Computed values

* HNEt2 adsorbed on α-cristobalite SiO2(101) with 4.9 single silanols per nm², undissociated, 0.61 molecules/nm²: r²SCAN+rVV10 (remark: this method missed its lab check; at best metastable, as a reacted form is lower in r2SCAN+rVV10) electronic adsorption energy ΔE<sub>ads</sub>, exothermic negative -0.97 eV
* Hf(OMe)4 adsorbed on Si(100)-(2×1), with one OH and one H on each dimer, and every OH on the same side of the row, coverage 0.85 per nm², intact: rev-vdW-DF2//r²SCAN+rVV10 (remark: not checked against measurements; counts from the monomer, though the vapour can be largely dimers) electronic adsorption energy ΔE<sub>ads</sub>, exothermic negative -1.13 eV
* TiCp2Me2 adsorbed on hydroxylated α-Al2O3(0001), with 15.3 bridging OH per nm², coverage 0.73 per nm², intact: HSE06-D3//r²SCAN+rVV10 (remark: not checked against measurements) electronic adsorption energy ΔE<sub>ads</sub>, exothermic negative -0.98 eV
* CH<sub>2</sub>CHCHCH<sub>2</sub> on the (111) surface of rhodium: rev-vdW-DF2 (remark: this method missed its lab check) adsorbate binding energy (negative = attractive) -2.32 eV, formation energy relative to CH<sub>4</sub>(g) and H<sub>2</sub>(g) 2.45 eV
* pyrrole adsorbed on bare NiAl(110), undissociated, 1.08 molecules/nm²: r²SCAN+rVV10 (remark: this method missed its lab check) electronic adsorption energy ΔE<sub>ads</sub>, exothermic negative -0.66 eV
* MoO<sub>2</sub> adsorbate on a tetragonal MoSi<sub>2</sub>(112) slab with Si termination and a pre-existing Si adlayer of 16.9 atoms/nm², A = 1.24 nm²: rev-vdW-DF2 (remark: this method missed its lab check on clean surfaces; the surface itself rearranges; the layer rearranges into a lower form than its reference; the layer has a lower arrangement that the search missed) adsorbate binding energy (negative = attractive) -6.25 eV, change in E<sub>ads</sub> with respect to the pristine surface (positive = less strongly bound) -0.18 eV
* HF on substrate-free monolayer h-BN, undissociated, 0.74 molecules/nm²: RPA@PBEsol//r²SCAN+rVV10 (remark: not checked against measurements) electronic adsorption energy ΔE<sub>ads</sub>, exothermic negative -0.12 eV
* C<sub>6</sub>H<sub>6</sub> on the (10-11) surface of ruthenium: RPBE//rev-vdW-DF2 (remark: the same calculation in rev-vdW-DF2 missed its lab check) adsorbate binding energy (negative = attractive) -0.83 eV, formation energy relative to CH<sub>4</sub>(g) and H<sub>2</sub>(g) 6.17 eV
* HfI<sub>4</sub> adsorbed on Co(0001) precovered with 1 ML H in fcc hollows, undissociated, 1.19 molecules/nm²: rev-vdW-DF2 (remark: not checked against measurements) electronic adsorption energy ΔE<sub>ads</sub>, exothermic negative -0.61 eV
* NiCp2 adsorbed on bare TiN(100), undissociated, 0.86 molecules/nm²: rev-vdW-DF2 (remark: the same calculation in r2SCAN+rVV10 missed its lab check; at best metastable, as a reacted form is lower in r2SCAN+rVV10) electronic adsorption energy ΔE<sub>ads</sub>, exothermic negative -0.84 eV
* N<sub>2</sub>H<sub>4</sub> adsorbed on the Mo(110) surface precovered with 3.6 × 10^14 Br atoms/cm², A = 1.12 nm²: optB88-vdW//rev-vdW-DF2 (remark: the same calculation in rev-vdW-DF2 missed its lab check on clean surfaces) adsorbate binding energy (negative = attractive) -1.75 eV, change in E<sub>ads</sub> with respect to the pristine surface (positive = less strongly bound) -0.04 eV
* AlCl3 adsorbed on bare zinc-blende ZnS(110), coverage 0.82 per nm², intact: HSE06-D3//r²SCAN+rVV10 (remark: the same calculation in r2SCAN+rVV10 missed its lab check; counts from the monomer, though the vapour can be largely dimers) electronic adsorption energy ΔE<sub>ads</sub>, exothermic negative -2.22 eV